First-principles data

tetragonal V₅Fe₄Co in P4/mmm | r²SCAN | mean V Bader volume: 10.5 Å3 | mean Fe Bader volume: 14.4 Å3 | mean Co Bader volume: 14.1 Å3